Calculated properties

Calculations on Ru incorporated on the Ga sublattice in wurtzite gallium nitride (No. 186) (charge 0, spin 1/2, about Cs symmetry, nucleus: Ru with 4 N at 2.00 to 2.04 Å, part of the defect and with the most spin) with PBEsol on HSE06 geometries (remark: not checked against measurements) yield a CQ(¹⁰¹Ru) of -152 MHz.

With DD-PBE0 on HSE06 geometries, we obtain for Ru incorporated on the Sn sublattice in rutile tin dioxide (No. 136) (charge 0, spin 1, about D2h symmetry, nucleus: Ru with 6 O at 1.98 to 2.01 Å, part of the defect and with the most spin) (remark: not checked against measurements) a CQ(¹⁰¹Ru) of 199 MHz.